Calculated properties

When a Zn atom (bonded to 4 O; to 3 O without the defect; 3.66 Å from the defect) at an O vacancy holding two H (charge 0; as two H on metals; the missing O was bonded to 2 Ga and 1 Zn; nearest metals Zn at 1.7 Å, Ga at 2.3 Å, Ga at 2.3 Å, Zn at 3.4 Å and Ga at 3.4 Å) in non-crystalline Ga-Zn oxide of metal composition Ga:Zn = 1:2 is calculated with r²SCAN (remark: such values missed their lab check; a learned potential made the glass; the sign means little, as η is near 1), the ⁶⁷Zn quadrupole coupling constant (C_Q) is 30.9 MHz and the EFG tensor asymmetry is 0.95.

We ran r²SCAN+rVV10 on the reaction Zr(OCH3)* + F* + CH3OH(g) → Zr(OCH3)2* + HF(g) at the added Zr atom (originally bonded to 6 F) on β-ZrF4(100) with one added ZrF4 unit (1.54 nm² cell) (remark: not checked against measurements; a state may be metastable) and found that its ΔE_uptake of the ligand is 0.12 eV.

We ran DD-r²SCAN on the Mg(Ge) defect in alpha-quartz GeO2 (total magnetization 4 μB (charge +2) and 3 μB (charge +1), defect in a metastable atomic configuration at charges +2 and +1) (remark: the same atoms are lower as another defect; such values missed their lab check) and found that its vertical transition energy for radiative electron capture, initial charge state +2 is 4.56 eV, its vertical optical ionization energy, electron to the conduction band, initial charge state +1 is 7.27 eV, its vertical emission energy for radiative capture of a hole by the defect in charge state +1 is 0.56 eV and its E_opt (vertical), hole photoionization to the valence band from charge +2 is 3.26 eV.

When a surface Ti atom (bonded to H and 9 Ti, and to N of the adsorbate; 0.1 Å above the adsorbate-free surface's top heavy atom) beside the adsorbed product of the step NH3 → NH2* + H* (NH3 dissociates at a bond to H) on bare Ti(0001) (coverage 0.84 per nm²) is calculated with r²SCAN ΔSCF on r²SCAN+rVV10 geometries (remark: its lab check passed, but had no case like this; the product may have lower forms), the Ti 2p3/2 binding energy (referenced to the Fermi level, calibrated to one measured line) is 453.85 eV, the XPS chemical shift of Ti 2p3/2 from the substrate component is 0.12 eV, the Ti 2p3/2 BE shift from the substrate line (initial-state part only) is 0.27 eV and the final-state component of the Ti 2p3/2 CLS (referenced to the substrate line) is -0.15 eV.

When a Ga atom (bonded to 5 O at 1.85 to 2.05 Å) in amorphous Ga-Zn oxide (Ga:Zn = 5:1) (defect-free, quenched sample 8) is calculated with r²SCAN with semicore states (remark: such values missed their lab check; a learned potential made the glass), the ⁷¹Ga C_Q is 5.2 MHz.

When a vacancy of Zn next to interstitial H in wurtzite ZnO (P63mc) (net spin 1 μB at charge 0 and 0 μB at charge -1) is calculated with HISS (remark: such values missed their lab check), the photoluminescence linewidth at 0 K for recombination of a conduction-band electron with the defect in charge state 0 is 0.48 eV.

We ran r²SCAN on B on Ga's site next to In on Ga's site in wurtzite GaN (P63mc) (charge +1, C1 symmetry, local vibrational mode: the 6th highest of 9, mostly of atoms other than the defect's B, in a phonon gap) (remark: its lab check passed, but had no case like this) and found that its vibrational frequency in the harmonic approximation is 485 1/cm and its harmonic vibrational frequency with one ¹⁴N atom 1.51 Å from the defect's B replaced by ¹⁵N is 477 1/cm.

We ran PW6B95-D3(BJ)//ωB97X-D3(BJ) on the protonolysis reaction WO(NH2)3Cl(g) + NH3(g) → WO(NH2)4(g) + HCl(g) (remark: the same calculation in ωB97M-V missed its lab check on transition metals' reaction enthalpies) and found that its 298 K reaction enthalpy is 100.4 kJ/mol.

When the decomposition of surface-bound SiHBr to surface-bound SiBr and H on Si-terminated ZrSi2(021) (c < a < b) is calculated with optB88-vdW//rev-vdW-DF2 (remark: not checked against measurements), the reaction energy for separately adsorbed reactants and products is -0.54 eV.

When the protolysis reaction HfF4(g) + CH3C(O)OH(g) → Hf(CH3C(O)O)F3(g) + HF(g) is calculated with PBE0-D3(BJ)//ωB97X-D3(BJ) (remark: the same calculation in ωB97M-V missed its lab check on transition metals' reaction enthalpies), the 298 K reaction enthalpy is 0.2 kJ/mol.

We ran LAK on r²SCAN geometries on the F-43m ZnTe host with chlorine incorporated at 1.56% of the tellurium lattice positions (2.8×10²⁰ cm⁻³) (neutral dopants in a periodic supercell, lattice constants fixed at the undoped r2SCAN+rVV10 values, without SOC) (remark: the same calculation in HSE06 missed its lab check; the sampled k-points may miss some valleys) and found that its blue shift of the absorption edge of the undoped host at the same electron concentration in jellium is 0.432 eV, its optical mass of the pristine host at the same free-electron density with compensating jellium is 0.234 m_0 and its unscreened Drude plasma energy with the dopants replaced by jellium at the same free-electron density is 1.28 eV.

We ran r²SCAN+rVV10 on Ge(111), with one Cl on each top Ge atom, after adsorbing 2.4 O per nm² (1.25 nm² cell) (remark: a rebuilt layer, which a real surface needn't reach; this method missed its lab check on level shifts) and found that its energy of the highest occupied electronic state in the slab's upper half, with the vacuum level at zero is -6.18 eV and its vacuum-referenced CBM projected on the upper half of the slab is -5.31 eV.

We ran r²SCAN+rVV10 on rev-vdW-DF2 geometries on an ordered monolayer of the sulfonic acid C10H5F17O3S (R-SO3H → RSO3* + H*, R = 1H,1H,2H,2H-perfluorodecyl, H* on a surface anion) on clean β-Ga2O3(010) (1.46 molecules/nm², 1 per cell) (remark: this kind of calculation missed its lab check; such changes were mostly too negative) and found that its change in work function after coating, taken as the vacuum-level step with band bending neglected is -0.17 eV.

We ran r²SCAN on a Zn atom (bonded to 4 O; 3.67 Å from the defect) at an O vacancy holding one H (charge -1; as H on metal; the missing O was bonded to 3 In; nearest metals In at 1.9 Å, In at 2.2 Å, In at 2.2 Å, Zn at 3.5 Å and Zn at 3.5 Å) in non-crystalline In–Ga–Zn oxide with [In]:[Ga]:[Zn] = 3:1:2 (remark: such values missed their lab check; a learned potential made the glass; it may ionize in a larger cell; metals trap two of the electrons, and in HSE06 such forms are almost never as stable as charge +1; includes a lasting rearrangement of the glass) and found that its ⁶⁷Zn quadrupole coupling constant (C_Q) is -17.4 MHz and its EFG tensor asymmetry is 0.54.

We ran harmonic transition-state theory on optB88-vdW//rev-vdW-DF2 on the surface reaction CH3C(CH2)OH_ads → CH3C(CH)OH_ads + H_ads on single-crystal Ir(100) (remark: the same calculation in rev-vdW-DF2 missed its lab check on barriers) and found that its log10 of the rate constant of the forward reaction in s⁻¹ at 200 °C is 9.6, its log10 of the rate constant of the forward reaction in s⁻¹ at 300 °C is 10.2, its log10 of the rate constant of the forward reaction in s⁻¹ at 400 °C is 10.6, its base-10 logarithm of the per-site reverse rate constant in s⁻¹ at 300 °C and unit coverages is 7.2 and its log10 of the fraction of gas-phase collisions with the surface that lead to reaction at 300 °C is 0.0.

We ran optB88-vdW//rev-vdW-DF2 on the ring-opening step cyclo[CCCHCHCHCH]* -> CCHCHCHCHC* on the Pt(111) surface (remark: the same calculation in rev-vdW-DF2 missed its lab check) and found that its Ea from the adsorbed reactant is 1.41 eV.

When a near-interface O dangling bond back-bonded to two Al for amorphous Al2O3 on monolayer WSe2 (1.3 Å into the amorphous Al2O3 from interface 1, total charge 0, reaction: O-H + H′2 → O-H′ + HH′) is calculated with RPBE (remark: one path at one site in one model; not checked against measurements), the forward barrier height is 0.82 eV, the reverse barrier is 0.82 eV and the energy difference between final and initial states, E_f − Ei is 0.00 eV.

When gaseous Ba(OH)2 (name: dihydroxobarium) is calculated with binary-encounter-Bethe (BEB) theory on G0W0 levels//ωB97X-D3(BJ) (remark: not checked against measurements; too low, as an outer core shell is left out), the k_ion (Maxwellian electrons, kBT = 2 eV) is 5.9e-16 m³/s, the k_ion (Maxwellian electrons, kBT = 3 eV) is 3.7e-15 m³/s, the k_ion (Maxwellian electrons, kBT = 5 eV) is 1.9e-14 m³/s and the k_ion (Maxwellian electrons, kBT = 10 eV) is 7.8e-14 m³/s.

When N2(ads) on RuAl(110) with Al/Ru termination is calculated with rev-vdW-DF2 (remark: this method missed its lab check), the ΔE_ads (negative for stable adsorption) is -0.93 eV and the reaction energy of formation from gaseous NH3 and gaseous H2 is 0.76 eV.

When the K(i) defect in rhombohedral Bi2Te3 is calculated with r²SCAN+rVV10, the distance between K and its nearest neighbor Te in the +1 charge state is 3.13 angstrom.

We ran RPBE on an ordered alloy with Si on 1 of 8 P sites in InP (F-43m) (neutral In8P7Si cell of symmetry F-43m, in tension along [111], other stresses relaxed) (remark: not checked against measurements; earlier instabilities weren't tested) and found that its ideal tensile strength (first maximum of the true stress) is 8.98 GPa, its engineering strain at the peak of the tensile stress–strain curve is 15 % and its change in ideal tensile strength relative to the pure host is -3.4 %.

We ran HSE06 on Zr(Al)-Cl(O) in alpha-Al2O3 (R-3c, no. 167) (charge 0, spin 1, about C1 symmetry, nucleus: Zr with 5 O at 2.11 to 2.31 Å and 1 Cl at 2.35 Å, part of the defect and with the most spin) (remark: the ground state is unsure) and found that its Voronoi spin population of the atom is 1.277 electrons, its integrated s spin density inside the atomic PAW sphere is 0.095 electrons, its p contribution to the site's PAW-sphere spin magnetisation is -0.004 electrons, its Nd↑ − Nd↓ in the atom's PAW sphere is 0.954 electrons and its f-electron spin density integrated over the atomic PAW sphere is 0.002 electrons.

We ran r²SCAN on Sn_Ir substitutional defect in amorphous Ir45Ta55 (sample mean, one value per site) (remark: this method missed its lab check; a learned potential made the glass; only 2 sites gave a value; sites were chosen for an easy hop of the host's atom) and found that its Ea(vacancy hop) − Ea(Ir self-hop), from barrier difference minus vacancy binding is -0.70 eV.

We ran HSE06 ΔSCF on r²SCAN+rVV10 geometries on a surface O atom (bonded to Mo of the adsorbate; 3.0 Å above the adsorbate-free surface's top heavy atom) beside reacted MoF6 (split into F5MoO (with O from the slab, on In) and F (on In)) on fluorinated bixbyite In2O3(111) surface (3.4 bridging F/nm²) (surface concentration Γ = 0.56 nm⁻²) (remark: its lab check passed, but had no case like this; other products may be lower; less sure, as electrons probably drifted into a level that the hole pulls down) and found that its O 1s binding energy (referenced to the vacuum level of the adsorbate-free surface, calibrated to one measured line) is 538.03 eV and its XPS chemical shift of O 1s from the substrate component is 2.67 eV.

We ran r²SCAN on one additional O atom incorporated in an amorphous W50Si20N30 matrix (not ZPE-corrected, lowest-energy site of one cell, surrounding W atoms at 1.94, 1.96 and 2.01 Å) (remark: not checked against measurements; a learned potential made the glass) and found that its absorption energy per atom at the most stable site relative to triplet-state O2 gas is -2.94 eV.

We ran harmonic transition-state theory on rev-vdW-DF2 on AlH(CH3)* → Al(CH3)* + H* on Al/Cu-terminated θ-CuAl2(101) (remark: this method missed its lab check on barriers) and found that its log10 of the rate constant of the forward reaction in s⁻¹ at 200 °C is 10.3, its log10 of the rate constant of the forward reaction in s⁻¹ at 300 °C is 10.8, its log10 of the rate constant of the forward reaction in s⁻¹ at 400 °C is 11.2 and its base-10 logarithm of the per-site reverse rate constant in s⁻¹ at 300 °C and unit coverages is 9.4.

When one impact of a neutral 50 eV Ar atom on α-cristobalite SiO2(101), 4.9 ≡Si–OH per nm² (incident along the normal, aimed at a point 0.1 Å from the highest Si atom, on a line that passes 0.87 Å from O at the top and 1.68 Å from H 0.1 Å above the top, slab at 0 K, depths below the host's highest atom, negative above it) is calculated with r²SCAN molecular dynamics (remark: one trajectory, not a mean), the depth of the projectile at t = 0.8 fs is -3.19 angstrom, the depth of the projectile at t = 5 fs is -2.54 angstrom, the depth of the projectile at t = 9.2 fs is -1.89 angstrom, the depth of the projectile at t = 13.4 fs is -1.27 angstrom, the depth of the projectile at t = 19 fs is -0.58 angstrom and the depth of the projectile at t = 25.6 fs is 0.05 angstrom.

We ran ωB97M-V/SMD//B3LYP-D4 on the second transition state in the aqueous cleavage of the Si-O bond of Si(OH)3-OH by water (2 further explicit waters, in pure water, associative path; at this point: Si-O breaks and 2 H transfers) and found that its Wiberg bond index of the Si–O bond to the leaving group is 0.52, its IAO-derived charge of the silicon center is 1.87 e and its q_IAO(leaving O) is -0.88 e.

We ran ωB97X-D3(BJ) on gaseous RuH(hfac)(CO)2⁻ (doublet, anion of: dicarbonyl(hexafluoroacetylacetonato)hydridoruthenium) and found that its centre-to-ligand Ru–H distance is 1.542 angstrom, its centre-to-ligand Ru–O distance is 2.038 angstrom, its centre-to-ligand Ru–C distance is 1.854 angstrom, its C–Ru–C valence angle is 92 degrees, its angle between the Ru–C and Ru–H bonds is 85 degrees and its smallest C–Ru–O valence angle is 89 degrees.

We ran ωB97M-V//r²SCAN+rVV10 on the reaction O-Ti(C5Me5)(OMe)2* + H2O → O-Ti(C5Me5)(OH)(OMe)* + MeOH (co-reactant's ligand exchange; following O-H* + Ti(C5Me5)(OMe)3 → O-Ti(C5Me5)(OMe)2* + MeOH; the grafted Ti is bonded to one O of the surface) on hydroxylated anatase-phase TiO2 (001), terminal OH site density 4.7 per nm² (surface supercell of 1.28 nm²) (remark: not checked against measurements) and found that its pre-reaction adsorption energy, negative when bound is -0.86 eV, its net reaction energy including product desorption, from separated reactants to separated products is -0.05 eV, its product-complex energy relative to the separated reactants (products adsorbed, not yet desorbed) is -0.25 eV and its energy of desorption of the gaseous product is 0.21 eV.

We ran LAK on r²SCAN geometries on an O atom (bonded to 3 In and 1 Zn; 3.15 Å from the defect) at an O vacancy with one H 2.6 Å away (charge -1; as H on metal; the missing O was bonded to 2 In and 2 Zn; the metals nearest to the vacant site are Zn at 1.6 Å, In at 1.9 Å, In at 2.1 Å, Zn at 2.5 Å and Zn at 3.5 Å) in non-crystalline In–Ga–Zn oxide with [In]:[Ga]:[Zn] = 2:1:1 (remark: such values missed their lab check; a learned potential made the glass; metals trap two of the electrons, and in HSE06 such forms are almost never as stable as charge +1) and found that its ¹⁷O quadrupole coupling C_Q (eQV_zz/h) is 1.41 MHz.

When the reaction Si-H* + Ta(NMe2)5 → Si-Ta(NMe2)4* + HNMe2 (ligand exchange on a hydrogen-ended surface) on Si(111) with each surface Si atom capped by one hydrogen atom (simulation cell of area 1.15 nm²) is calculated with RPBE//r²SCAN+rVV10 (remark: not checked against measurements; a higher saddle may lie on the way), the transition-state energy above the adsorbed reactants is 1.88 eV, the ΔE‡ relative to separated reactants is 2.34 eV, the reverse activation energy (largest rise from a minimum to a saddle point) is 0.83 eV and the overall energy barrier including desorption (largest rise from any state to a subsequent one) is 2.34 eV.